Simulation summary

compound, symmetry, case, theory, result, experiment
V3Rh, Pm-3n, -, DFT-r2SCAN, resistivity at 300 K 21.5 μΩ cm, -
AlP, P42/mnm, -, DFT-r2SCAN, density 2.238 g/cm³; mean distance to the nearest neighbour 2.355 Å; lattice constant a 6.643 Å; lattice constant c 3.898 Å; shortest distance from Al to another atom 2.355 Å, "AlP (cubic, F-43m): density = 2.4 g/cm³ (300 K)"
Ru2RhAl3, Cmmm, -, DFT-PBEsol, formation energy -0.81 eV per atom, -
ordered Mg0.5Cd0.25Zn0.25O, Cm, "(001) biaxial strain, ε_∥ = +1%, ε_⊥ = 0", DFT-PBEsol, lowest optical phonon at the zone centre (negative if imaginary) 75.87 cm⁻¹; mean electronic relative permittivity 4.182; long-wavelength refractive index (mean over directions) 2.045, -